formula  symmetry  case  functional  remark  result
gaseous CF2ICF2I⁺  -  doublet, rearranged, cation of: tetrafluoro-1,2-diiodoethane  ωB97X-D3(BJ)  -  ZPE 0.653 eV; lowest normal-mode frequency (harmonic) 62 1/cm; highest harmonic frequency 1316 1/cm
bare Rh(111)  -  C atom (bonded to 3 H and N, and to Rh of the surface) of intact adsorbed Ta(NMe2)5, coverage 1.01 per nm²  PBEsol ΔSCF on r2SCAN+rVV10 geometries  its lab check passed, but had no case like this; at best metastable, as a reacted form is lower  C 1s BE (vs. EF, one-point calibration to experiment) 285.15 eV
a-HfO₂ (6.7 OH/nm²)  -  reaction [C6H6N]* + HfCp2Cl2 → Cl* + [C6H6N]Hf(C5H5)2Cl (HfCp2Cl2 = dichlorobis(cyclopentadienyl)hafnium) at a full inhibitor layer of aniline (bound by aniline + OH* → C6H6N* + H2O; 4.2 per nm²), less one molecule per cell,, 1.19 nm² cell  HSE06-D3(BJ)//r2SCAN+rVV10  not checked against measurements; from a constrained structure, not a true saddle; one patch of a glass that a learned potential made  apparent activation energy relative to the separated reactants 1.22 eV; transition-state energy relative to the adsorbed state 2.25 eV
gas-phase dissociative electron attachment e⁻ + AlH3(NHMe2) → AlH2(NHMe2)⁻ + H  -  -  B2GP-PLYP-D3(BJ)//ωB97X-D3(BJ)  not checked against measurements  thermodynamic threshold (T = 0 K) 3.53 eV
amorphous form of InGaZnO₄  -  In atom (neighbours O at 2.03, 2.13, 2.15, 2.15 and 2.17 Å; nearest metal Ga at 2.93 Å; 2.33 Å from the defect) at an O vacancy (charge +1; the missing O was bonded to 3 In and 1 Ga; nearest metals In at 2.1 Å, In at 2.2 Å, In at 2.3 Å, Ga at 2.3 Å and Ga at 3.3 Å)  r2SCAN meta-GGA  a learned potential made the glass; it may ionize in a larger cell; this form is never the stable one in HSE06  s-like net spin within the atom's PAW radius 0.008 electrons; atomic p spin population (PAW sphere) 0.004 electrons; nd↑ − nd↓ in the atom's PAW sphere 0.002 electrons
the gas-phase reaction ZnEt2(py) → ZnEt2 + pyridine  -  py: pyridine  r2SCAN-D4//PBE0-D3(BJ)  not checked against measurements  enthalpy of bond dissociation at 298 K 42.0 kJ/mol
initially bare InP(110), after adsorbing 16.3 H per nm²  -  removal of one surface atom as InH3(g), 1.47 nm² cell  rev-vdW-DF2//r2SCAN+rVV10  not checked against measurements; a rebuilt layer, which a real surface needn't reach; an upper bound  lowest-energy removal cost among the sites examined, any ligands taken off the surface 2.99 eV
dissociation of an isolated MoHCl₄ molecule into MoCl₄ and H⁻ upon capture of a free electron  -  -  CCSD(T)//ωB97X-D3(BJ)  not checked against measurements  thermodynamic threshold (T = 0 K) 0.62 eV
In-Ga-O in the amorphous phase (In:Ga at. ratio 1:5)  -  O atom (bonded to 3 Ga; 3.38 Å from the defect) at an O vacancy (charge +2; the missing O was bonded to 1 In and 2 Ga; nearest metals Ga at 2.0 Å, In at 2.4 Å, Ga at 2.5 Å, Ga at 3.4 Å and Ga at 3.7 Å)  r2SCAN meta-GGA  not checked against measurements; a learned potential made the glass; the structure isn't a minimum in HSE06; includes a lasting rearrangement of the glass; without the cell's charged background, about 0.2 eV higher per unit of positive charge; with the core hole its sign may differ  initial-state chemical shift of the O 1s binding energy from its mean in the defect-free film 0.21 eV; change in the atom's initial-state O 1s binding energy on introducing the defect 0.47 eV
TiN  Fm-3m  Mo on Ti's site at the top of the slip by 1/2[1-10] on (110)  PBEsol on r2SCAN geometries  not checked against measurements  ΔE_seg (site adjacent to the fault plane, nearest position, negative = segregation favored) -0.363 eV
Sn + Tl system (two neutral atoms in free space)  -  lowest electronic state found, classical scattering by the repulsive part of the potential, by centre-of-mass energy  scalar-relativistic PBE0  not checked against measurements  elastic momentum-transfer cross section Qm at 100 eV 5.87 Å²; elastic momentum-transfer cross section Qm at 300 eV 3.90 Å²; elastic momentum-transfer cross section Qm at 1000 eV 2.26 Å²; elastic momentum-transfer cross section Qm at 3000 eV 1.27 Å²
CH₃CHCH₂(ads) → CH₃CHCH(ads) + H(ads) on the Cu(111) surface  -  -  harmonic transition-state theory on RPBE//rev-vdW-DF2  -  log10 of the reverse rate constant in s⁻¹ at 300 °C, per site at unit coverages 7.0; reactive sticking coefficient at 300 °C (log10) -17.9
cubic gallium arsenide  -  Cd-for-Ga substitution (CdGa), charge -1  r2SCAN + T-matrix  not checked against measurements; the defect's scattering is probably a little low; a weak resonance can come from the cell's size  frequency of resonant phonon scattering 1.7 THz
cubic indium oxide  -  Bi-for-In substitution (BiIn), on the In site with 6 O neighbours at a mean 2.19 Å, net spin 0 μB at charge +2 and 1 μB at charge +1, in a metastable form at charge +2  HSE06 hybrid DFT  from an extrapolated curve; such values missed their lab check  E_rel (q = +1, from the q = +2 geometry) 0.88 eV; Huang–Rhys factor for lattice relaxation after the charge-state change +2 → +1, evaluated in charge state +1 17
alpha-quartz SiO2  P3221  Zr on Si's site, charge -1, spin 1/2, about C2 symmetry, nucleus: Si with 4 O at 1.58 to 1.63 Å, 3.21 Å from the atom with the most spin, mean of 2 alike  DD-PBE0 on HSE06 geometries  a lower, rearranged state exists; the isotropic part lacks core polarization  ²⁹Si isotropic hyperfine coupling constant -0.21 MHz; A_dip(²⁹Si) (A∥ = A_iso + 2A_dip) 0.31 MHz
lanthanum-doped HfO₂/SiO₂ on (001) silicon  -  Si dangling bond (backed by two Si and one O) (charge +1; 0.9 Å into the Si from the Si/SiO2 interface at the channel's lower face; nearest its centre are Si at 0.0 Å, O at 1.6 Å and Si at 2.3 Å) in a stack  PBEsol on HSE06 geometries  atoms' shifts narrowly missed their lab check; one small model of the interface  defect-induced initial-state Si 2p binding-energy shift averaged over 3 atoms 3.8 Å from the defect center 0.33 eV; defect-induced Si 2p BE shift in the initial-state approximation (one atom, 3.9 Å from the defect center) 0.30 eV; defect-induced Si 2p BE shift in the initial-state approximation (one atom, 4.0 Å from the defect center) 0.44 eV; initial-state contribution to the defect-induced Si 2p binding-energy shift ΔEB of an individual atom 4.1 Å from the defect center (algebraically lower of 2 distinct shifts at that distance) 0.31 eV; initial-state Si 2p BE shift due to the defect for the atom with the higher of 2 distinct values 4.1 Å from its center 0.39 eV; defect-induced O 1s BE shift in the initial-state approximation (one atom, 4.1 Å from the defect center) 0.38 eV